DFT results

[DFT (r2SCAN)] La6In2N, (111) slab, thickness ≈ 12 Å, indices referred to the ordered cell, Fe substituted for the outermost In: work function = 3.24 eV
[DFT (r2SCAN)] SrCa2MgAu4 (space group R-3m), (10-10) surface, 7.2 Å film: work function = 2.66 eV
[r2SCAN+SOC] AgCuAu2Sn2 (space group Cmme), (110) surface, 10.6 Å film: work function = 4.41 eV
[optPBE-vdW] Pt2NiCu3 (space group I41/amd), (001) surface, 16.5 Å film: work function = 5.45 eV
[DFT (PBEsol)] WMo2CrN4 (space group P-6m2), (11-20)-oriented surface, 5.6 Å thick: work function = 4.39 eV
[HSE12s] Sc5PtIn4 (space group P4/mmm), (110)-oriented surface, 9.2 Å thick: work function = 3.74 eV
[HISS] Pt3AgCu8, (001) film, about 13 Å thick ({111} on the underlying cubic axes): work function = 4.69 eV
[MS-PBEl] BaCa2Au2 (space group I4/mmm), (100)-oriented surface, 9.6 Å thick: work function = 2.61 eV
[optPBE-vdW] In2CoNiSb2, (11-20) slab, approx. thickness: 9 Å, orientation: {110} (parent cubic basis): work function = 4.61 eV
[r2SCAN+D3(BJ)-ATM] PdGa (space group P213), (001)-oriented surface, 14.6 Å thick: work function = 4.45 eV
[DFT (PBEsol)] Nb2WMo3 (space group Cmmm), (010)-oriented surface, 6.7 Å thick: work function = 4.77 eV
[DFT (r2SCAN)] Y3Co (space group Pnma), (001) surface, 9.3 Å film: work function = 3.36 eV
[DFT (LDA)] ZrTiAg, (100) slab, around 9 Å in thickness: work function = 3.27 eV
[DFT (r2SCAN)] Ti3Ir2Zn3 (space group P-62m), (10-10)-oriented surface, 12.0 Å thick: work function = 4.08 eV
[DFT (PBEsol)] Au3Ge2 (space group P-1), (010)-oriented surface, 5.3 Å thick: work function = 4.53 eV
[DFT (PBEsol)] dihafnium silicide, (10-10) slab, around 12 Å in thickness: work function = 3.94 eV
[PBEsol+D3(BJ)] Mg2Zn3Al2 (space group C2/m), (100)-oriented surface, 9.1 Å thick: work function = 3.92 eV
[HSE12s] Au3In2Bi2 (space group C2/m), (001) surface, 17.2 Å film: work function = 4.02 eV
[DFT (PBEsol)] LiNbFeSn (space group F-43m), (110)-oriented surface, 8.6 Å thick: work function = 3.69 eV
[hybrid DFT (HSE06)] SrSc4Zn5 (space group P4/mmm), (110) surface, 4.8 Å film: work function = 3.45 eV
[DFT (PBEsol)] MgScPtAu (space group F-43m), (110)-oriented surface, 6.9 Å thick: work function = 3.98 eV
[hybrid DFT (HSE06)] Pd5Ag3 (space group Fmmm), (110)-oriented surface, 11.4 Å thick: work function = 4.99 eV
[DFT (r2SCAN)] LaRuNiGa2 (space group P4/nmm), (100)-oriented surface, 6.5 Å thick: work function = 3.90 eV
[MGGAC] TaPd (space group P4/nmm), (110)-oriented surface, 11.6 Å thick: work function = 4.66 eV
[r2SCAN+D3(BJ)] Ti3Te2 (space group I4/mmm), nanosheet, 2 monolayers: work function = 4.17 eV
[DFT (r2SCAN)] Co4Ga3Ge (space group P4/mmm), (110) surface, 8.0 Å film (remark: doubtful): work function = 4.64 eV
[DFT (r2SCAN)] RuNi3Al4 (space group P4/mmm), (110)-oriented surface, 10.4 Å thick: work function = 4.84 eV
[hybrid DFT (HSE06)] CaLa2Pd, (100) film, about 11 Å thick (on the ordered crystal's own axes) (remark: doubtful: this k-mesh is coarse for a metal): work function = 2.72 eV
[DFT (r2SCAN)] TiTa2W8, (001) film, about 14 Å thick (on the ordered crystal's own axes), with Nb for the outermost W: work function = 3.73 eV
[r2SCAN+SOC] Ba2MgAu (space group P4/mmm), (110)-oriented surface, 11.4 Å thick: work function = 2.38 eV
[SOGGA] Mn2Fe (space group C2/m), (001) surface, 11.2 Å film: work function = 4.89 eV
[DFT (LDA)] Mg2Y3Sc (space group P4/mmm), (101)-oriented surface, 7.0 Å thick (remark: doubtful: the cells may differ in a second way, such as a distortion that only some of them made, so their differences needn't come from the stated change): work function = 3.38 eV